Simulation summary

At the r²SCAN level, PrRh₂Ge₂(101) (I4/mmm) (outermost layer half a plane of Pr, subsurface Rh) shows an outward relaxation of surface Pr atoms relative to the slab center of -0.23 Å.

According to r²SCAN, the (10-11) surface of Ba3Ru2O9 (R-3c) (ending in O (out of BaO2) over BaO (out of BaO2) and O) has an outward relaxation of surface O atoms relative to the slab center of -0.07 Å.

According to r²SCAN, zinc-blende CoN(110) (outermost layer half a plane of CoN, subsurface CoN) has an outward relaxation of surface Co atoms relative to the slab center of -0.26 Å and an outward relaxation of surface N atoms relative to the slab center of -0.05 Å.

At the r2SCAN+rVV10 level, the (001) surface of IOF3 (P212121) (ending in F over F and I) shows an outward relaxation of surface F atoms relative to the slab center of 0.01 Å.

According to r2SCAN+U, MgV₄O₁₀(011̄) (P1̄) (outermost layer O (out of VO), subsurface V (out of VO) and O) has an outward relaxation of surface O atoms relative to the slab center of -0.03 Å.

According to r²SCAN, MgP₄(001) (P2₁/c) (outermost layer half a plane of Mg, subsurface P) has an outward relaxation of surface Mg atoms relative to the slab center of -0.83 Å.

According to r²SCAN, the (110) surface of CsCl-type CoSi (Pm-3m) (ending in CoSi over CoSi) has an outward relaxation of surface Si atoms relative to the slab center of 0.07 Å and an outward relaxation of surface Co atoms relative to the slab center of -0.12 Å.

At the r²SCAN level, Sc₄PSe₂S(111) (P2/m) (outermost layer Sc₄PSe₂S, subsurface Sc₄PSe₂S) shows an outward relaxation of surface Se atoms relative to the slab center of 0.16 Å, an outward relaxation of surface P atoms relative to the slab center of 0.14 Å and an outward relaxation of surface S atoms relative to the slab center of 0.08 Å.

At the r²SCAN level, Na₂Mg₂NiH₆(110) (Pnma) (outermost layer NaH, subsurface NaMg₂H₂) shows an outward relaxation of surface H atoms relative to the slab center of 0.10 Å and an outward relaxation of surface Na atoms relative to the slab center of 0.05 Å.

According to r2SCAN+rVV10, CrAsS₄(100) (C2/m) (outermost layer 2 S, subsurface CrAs) has an outward relaxation of surface S atoms relative to the slab center of 0.01 Å.

According to r²SCAN, ScNb₂Al₄(101) (I4/mmm) (outermost layer half a plane of Sc, subsurface Nb) has an outward relaxation of surface Sc atoms relative to the slab center of -0.47 Å.

According to r2SCAN+rVV10, Sr₅CaSe₆(101̄) (C2/m) (outermost layer Sr₅CaSe₆, subsurface Sr₅CaSe₆) has an outward relaxation of surface Se atoms relative to the slab center of 0.02 Å, an outward relaxation of surface Sr atoms relative to the slab center of -0.05 Å and an outward relaxation of surface Ca atoms relative to the slab center of -0.17 Å.

According to r²SCAN, BiAlS₂(100) (C2/c) (outermost layer half a plane of Bi, subsurface S) has an outward relaxation of surface Bi atoms relative to the slab center of -0.36 Å.

At the r²SCAN level, the (100) surface of Na2Al2Si3O10·2H2O (Fdd2) (ending in half a plane of O over SiOH, half a plane of O and O) shows an outward relaxation of surface O atoms relative to the slab center of -0.42 Å.

According to r2SCAN+rVV10, Y₂PTe(101̄0) (P6₃/mmc) (outermost layer Te (out of Y₂Te), subsurface 2 Y (out of Y₂Te) and 2 P) has an outward relaxation of surface Te atoms relative to the slab center of 0.08 Å.

At the r²SCAN level, A15 Nb₃Au(110) (outermost layer half a plane of Au, subsurface Nb) shows an outward relaxation of surface Au atoms relative to the slab center of -0.21 Å.

At the r²SCAN level, the (100) surface of SrBi2Ta2O9 (Aea2) (ending in half a plane of O over SrBi2Ta2O3) shows an outward relaxation of surface O atoms relative to the slab center of -0.18 Å.

According to r²SCAN, Mg₂PN₃(100) (Cmc2₁) (outermost layer Mg, subsurface N) has an outward relaxation of surface Mg atoms relative to the slab center of -0.11 Å.

According to r²SCAN, SrIrIn₄(101) (Pmma) (outermost layer half a plane of In, subsurface Sr) has an outward relaxation of surface In atoms relative to the slab center of 0.06 Å.

At the r²SCAN level, the (0001) surface of YZnSn (P63/mmc) (ending in half a plane of Y over Sn) shows an outward relaxation of surface Y atoms relative to the slab center of -0.49 Å.

At the r²SCAN level, the (110) surface of Zn4B6O13 (I-43m) (ending in half a plane of B over 2 O) shows an outward relaxation of surface B atoms relative to the slab center of -0.43 Å.

According to r2SCAN+U+rVV10, Rb₃W₂Cl₉(101̄0) (P6₃/mmc) (outermost layer half a plane of RbCl, subsurface 2 Cl) has an outward relaxation of surface Rb atoms relative to the slab center of -0.24 Å and an outward relaxation of surface Cl atoms relative to the slab center of 0.00 Å.

At the r²SCAN level, Bi₇O₅F₁₁(100) (C2) (outermost layer F, subsurface BiF) shows an outward relaxation of surface F atoms relative to the slab center of -0.03 Å.

At the r²SCAN level, MnNi₄(121) (I4/m) (outermost layer MnNi₄, subsurface MnNi₄) shows an outward relaxation of surface Ni atoms relative to the slab center of -0.06 Å and an outward relaxation of surface Mn atoms relative to the slab center of 0.14 Å.

According to r²SCAN, alpha-CeIr₂Si₂(103) (outermost layer Ir, subsurface Si, pattern: 1 of 2 that end so) has an outward relaxation of surface Ir atoms relative to the slab center of -0.40 Å.

According to r²SCAN, chalcopyrite TlCuS₂(110) (outermost layer S, subsurface TlCu) has an outward relaxation of surface S atoms relative to the slab center of -0.04 Å.

According to r²SCAN, the (100) surface of monoclinic Dy2O3 (C2/m) (ending in half a plane of O over DyO) has an outward relaxation of surface O atoms relative to the slab center of -0.34 Å.

At the r2SCAN+rVV10 level, Ruddlesden-Popper Ba₄Zr₃S₁₀(001) (I4/mmm) (outermost layer S, subsurface Ba) shows an outward relaxation of surface S atoms relative to the slab center of 0.01 Å.

At the r²SCAN level, the (100) surface of Au2HfAl (Fm-3m) (ending in half a plane of Au over HfAl) shows an outward relaxation of surface Au atoms relative to the slab center of -0.27 Å.

At the r²SCAN level, MgIrP(010) (P2₁/c) (outermost layer MgIrP, subsurface MgIrP) shows an outward relaxation of surface Ir atoms relative to the slab center of -0.25 Å, an outward relaxation of surface P atoms relative to the slab center of 0.12 Å and an outward relaxation of surface Mg atoms relative to the slab center of -0.10 Å.

According to r²SCAN, kagome FeSn(101̄0) (outermost layer half a plane of FeSn, subsurface Sn) has an outward relaxation of surface Fe atoms relative to the slab center of -0.27 Å and an outward relaxation of surface Sn atoms relative to the slab center of 0.06 Å.

At the r²SCAN level, YFe₂Ge₂(001) (I4/mmm) (outermost layer half a plane of Y, subsurface Ge) shows an outward relaxation of surface Y atoms relative to the slab center of -0.35 Å.